{"formula": "atomic N adsorbed on GaN(0001), with three Cl for every four top Ga atoms", "case": "coverage of 0.95 nm⁻²", "xc": "ωB97M-V//r2SCAN+rVV10", "remark": "not checked against measurements; the slab has an unscreened polarization field; at best metastable, as a reacted form is lower in r2SCAN+rVV10; a bond of the surface opens", "Ead (negative values indicate attraction to the surface) [eV]": -1.55, "adsorption energy referenced to half a gas-phase N₂ molecule [eV]": 3.46}
{"formula": "reaction Ti(N(CH3)2)3Cp(g) + 4 Al(CH3)3(g) + 9/2 H2(g) → Al3Ti(s) + AlCp(g) + 3 HCN(g) + 15 CH4(g)", "xc": "RPBE//rev-vdW-DF2", "remark": "this method missed its lab check, putting depositions too far uphill", "reaction energy (electronic) [eV]": -4.98, "ΔrG at 200 °C, pi = 1 bar for every gas [eV]": -9.94, "ΔrG at 300 °C, pi = 1 bar for every gas [eV]": -11.01, "ΔrG at 400 °C, pi = 1 bar for every gas [eV]": -12.04}
{"formula": "Co substituting for Si at the coincidence interface of tetragonal MoSi₂(110) with β-Si₃N₄(0001)", "case": "interfacial solute density of one atom per 0.53 nm², 3:1 surface cells in coincidence at 29.9°, Si₃N₄ side strained by 3.1% and 2.8%", "xc": "RPBE", "remark": "the same calculation in r2SCAN missed its lab check; an idealized interface, with no sites tried inside the Si3N4; the fracture surfaces are metastable", "free-surface minus interface segregation energy per solute atom (Rice-Wang, negative = embrittling), with the solute on the MoSi₂ fracture surface [eV]": -0.43}
{"formula": "c-BN", "case": "Si–H complex (Si_B–Hᵢ), charge +1, spin 1/2, about C3v symmetry, nucleus: N with 4 B at 1.56 to 1.60 Å and 1 H at 1.79 Å, 1.79 Å from the atom with the most spin, mean of 3 alike", "xc": "PBEsol on HSE06 geometries", "remark": "this charge is never the stable one", "¹⁴N isotropic hyperfine coupling constant [MHz]": 16.4, "dipolar hyperfine coupling T of ¹⁴N (A∥ = A_iso + 2T) [MHz]": 3.15, "¹⁴N NQCC [MHz]": -0.40, "spin-up minus spin-down electron count in the atom's Voronoi cell [electrons]": 0.053}
{"formula": "a single In adatom on Ge(100)-(2×1), with one H on each dimer atom", "xc": "r2SCAN+rVV10", "remark": "this method missed its lab check on barriers; may depend on the cell and k-mesh", "lowest hopping diffusion barrier [eV]": 0.194, "Ea for hopping along the second-fastest diffusion direction [eV]": 0.333}
{"formula": "hydroxylated anatase TiO₂ (001) surface, 4.7 terminal OH nm⁻²", "case": "etch step *Ti + *OH + HI(g) → *Ti-I + H2O(g) (HI turning OH into H2O), in-plane supercell area: 1.28 nm2", "xc": "HSE06-D3(BJ)//r2SCAN+rVV10", "remark": "not checked against measurements; a better way to the gas may need less", "energy to desorb the gaseous product [eV]": 1.83}
{"formula": "gaseous ZnCl(StBu)", "case": "name: (tert-butanethiolato)chlorozinc", "xc": "G0W0@ωB97X-D3(BJ)//ωB97X-D3(BJ)", "remark": "not checked against measurements", "IE of occupied level 8, numbered from the top with degenerate levels merged [eV]": 13.6, "IE of occupied level 9, numbered from the top with degenerate levels merged [eV]": 14.3, "IE of occupied level 10, numbered from the top with degenerate levels merged [eV]": 15.6, "IE of occupied level 11, numbered from the top with degenerate levels merged [eV]": 15.7, "IE of occupied level 12, numbered from the top with degenerate levels merged [eV]": 17.6, "IE of occupied level 13, numbered from the top with degenerate levels merged [eV]": 18.0}
{"formula": "Ti₅Si₃", "sg": "No. 193", "case": "interstitial F atom (Fᵢ), most stable position, F coordination: 6 Ti", "xc": "r²SCAN", "remark": "rough, from a coarse k-mesh", "defect relaxation volume [Å3]": 1.1}
{"formula": "amorphous In-Ga-Zn oxide (In:Ga:Zn = 5:1:6)", "case": "O atom (bonded to 3 In and 1 Zn at 2.03 to 2.21 Å), defect-free, quenched sample 5", "xc": "r2SCAN with semicore states", "remark": "such values missed their lab check; a learned potential made the glass", "¹⁷O quadrupole coupling constant (C_Q) [MHz]": -2.21}
{"formula": "Ga-Zn-O in the amorphous phase (Ga:Zn at. ratio 1:5)", "case": "O atom (neighbours Ga at 1.88 Å (which has 4 O), Zn at 1.91 Å (4 O), Zn at 2.04 Å (5 O), Zn at 2.12 Å (5 O)), sample 3, generated by quenching, no defect introduced, smeared by 1 eV, energy axis anchored to the peak position measured for ZnO", "xc": "LAK with a full core hole on r2SCAN geometries", "remark": "not checked against measurements; a learned potential made the glass", "O K-edge peak absorption cross section (single peak) [Mb]": 1.12}
{"formula": "Ga₂O₃ in the amorphous phase", "case": "Ga atom (bonded to 5 O; to 4 O without the defect; 3.66 Å from the defect) at an O vacancy holding two H (charge +2; as one H on metal and a hydroxyl; the missing O was bonded to 3 Ga; nearest metals Ga at 1.7 Å, Ga at 2.1 Å, Ga at 2.9 Å, Ga at 3.3 Å and Ga at 3.4 Å)", "xc": "LAK on r2SCAN geometries", "remark": "such values missed their lab check; a learned potential made the glass", "NQCC C_Q for Ga-71 [MHz]": -26.7}
{"formula": "zinc blende ZnO doped with Zr on 2.08% of cation sites, charge-compensated by cation vacancies on 2.08% of cation sites", "case": "σ = 0, single SQS configuration, Zn₄₆ZrO₄₈", "xc": "PBEsol", "remark": "the same calculation in HSE06 missed its lab check", "calculated VBM–CBM gap (counting any defect levels) [eV]": 0.60}
{"formula": "wurtzite AlN", "sg": "No. 186", "case": "Na dopant on an Al site (NaAl), charge +1, spin 3/2, about C3v symmetry, nucleus: Al with 4 N at 1.87 to 1.91 Å, 1.91 Å from the atom with the most spin, mean of 3 alike", "xc": "HSE06", "aluminum-27 nuclear quadrupole coupling eQV_zz/h [MHz]": 6.04, "quadrupole asymmetry parameter": 0.42, "spin-up minus spin-down electron count in the atom's Voronoi cell [electrons]": 0.001, "s contribution to the site's PAW-sphere spin magnetisation [electrons]": -0.003, "l = 1 component of the spin population in the atom's PAW sphere [electrons]": -0.004, "atomic d spin population ρd (PAW sphere) [electrons]": 0.004}
{"formula": "Li+P co-substituted AlN in the zinc blende structure (cation site fractions: Li 16.7%, P 16.7%)", "case": "σ = 0, single SQS configuration, Al₃₂Li₈P₈N₄₈", "xc": "r²SCAN", "remark": "not checked against measurements", "energy referenced to the wurtzite polymorph [meV per formula unit]": -46.3}
{"formula": "gas-phase protolytic ligand exchange between HfF₄ and CH₃CH(CH₃)OH forming Hf(CH₃CH(CH₃)O)F₃ and HF", "xc": "CCSD(T)//ωB97X-D3(BJ)", "remark": "the same calculation in ωB97M-V missed its lab check on transition metals' reaction enthalpies", "enthalpy change from reactants to products at 298 K [kJ mol⁻¹]": 20.3}
{"formula": "B-Nb2O5", "sg": "C2/c", "case": "interstitial Ar", "xc": "r2SCAN with HSE06 band edges", "remark": "a lower state may be missing; the carriers may be the host's own; the guest may have taken a host atom's site", "no-phonon line energy for electron trapping by the defect in charge state +3 [eV]": 2.42, "relaxation energy E_rel (electron capture, initial charge +3) [eV]": 0.93, "photoluminescence linewidth at room temperature for recombination of a conduction-band electron with the defect in charge state +3 [eV]": 0.61}
{"formula": "reduced-density amorphous InGaZnO₄ (ρ = 4.75 g cm⁻³)", "case": "O atom (bonded to 1 In, 1 Ga and 1 Zn; 3.67 Å from the defect) at interstitial H (charge +1; as a hydroxyl; nearest metals Ga at 2.4 Å, Zn at 2.6 Å, In at 2.7 Å, Ga at 3.2 Å and Zn at 3.3 Å)", "xc": "HSE06 on r2SCAN geometries", "remark": "such values missed their lab check; a learned potential made the glass; includes a lasting rearrangement of the glass", "¹⁷O quadrupole coupling constant (C_Q) [MHz]": 4.62}
{"formula": "amorphous W30Si45C25", "case": "melt-quenched", "xc": "PBEsol", "remark": "some light atoms bonded to each other; a learned potential made the glass", "volumetric mass density [g/cm3]": 9.01}
{"formula": "MgO(100) from a bare start, with 5.7 O per nm² substituted, each by 2 Br", "case": "reaction O(surface) + 2 HBr(g) → 2 Br(surface) + H2O(g), in-plane supercell area: 1.41 nm2", "xc": "RPBE//r2SCAN+rVV10", "remark": "not checked against measurements; a rebuilt layer, which a real surface needn't reach", "mean energy of reaction for raising the coverage from 2.8 per nm² to this value [eV]": -0.34}
{"formula": "TiB₂", "sg": "No. 191", "case": "Bi dopant on a Ti site (BiTi)", "xc": "RPBE on r2SCAN geometries", "remark": "not checked against measurements; may not be converged with the cell's size", "solution energy of Bi relative to bulk Bi and bulk Ti [eV]": 10.27}
{"formula": "a shorted capacitor of tetragonal (P4mm) PbTiO3 (001) between Pt(001) electrodes", "case": "17 cation planes thick, ending in PbO, fcc Pt strained to fit the film, abrupt single-domain model, with Ba in place of all the outermost cations at its top interface, polarized away from the top interface", "xc": "HSE06 band edges on the r2SCAN+rVV10 line-up", "remark": "this method missed its lab check", "electron barrier height for polarization directed away from the interface [eV]": 2.03, "conduction-band offset from the electrode Fermi level (P toward the interface) [eV]": 1.41, "hole barrier Φh at the interface with negative bound polarization charge [eV]": 0.90, "hole Schottky barrier height with polarization pointing toward the interface [eV]": 1.52}
{"formula": "Pt(111) (clean surface)", "case": "C atom (in CH3Al; bonded to 3 H and Al) of reacted AlMe3 (split into CH3Al (on Pt) and 2 × CH3 (on Pt)), surface coverage 0.94 nm⁻²", "xc": "r2SCAN+rVV10", "remark": "other products may be lower", "C-H bond distance [Å]": 1.09, "C-Al bond distance [Å]": 1.94, "height z (z = 0 at the top heavy atom of the adsorbate-free surface) [Å]": 3.8}
{"formula": "CaSi", "sg": "No. 63", "case": "C–vacancy complex (Cᵢ–v_Ca), in a hole beside the vacant site", "xc": "r²SCAN", "remark": "not checked against measurements", "formation energy relative to that of another arrangement of the same pair [eV]": -0.39, "defect formation energy relative to the lowest-energy C site at the Ca-rich limit where a native defect becomes spontaneous [eV]": 3.77, "defect formation energy relative to the lowest-energy C site at the Si-rich limit where a native defect becomes spontaneous [eV]": 0.34, "formation energy relative to the most stable C site, at the midpoint of the chemical potential range [eV]": 1.63}
{"formula": "monoclinic (P21/c) Hf₀.₅Zr₀.₅O₂ with Gd on 12.5% of cation sites and F on 6.25% of anion sites", "case": "σ = 0, single SQS configuration, Hf₁₄Zr₁₄Gd₄O₆₀F₄", "xc": "r2SCAN+rVV10", "mean Gd charge state from Bader partitioning, positive for electron loss [e]": 2.22, "mean Hf charge state from Bader partitioning, positive for electron loss [e]": 2.72, "mean Zr charge state from Bader partitioning, positive for electron loss [e]": 2.68, "mean O charge state from Bader partitioning, positive for electron loss [e]": -1.36, "mean F charge state from Bader partitioning, positive for electron loss [e]": -0.81}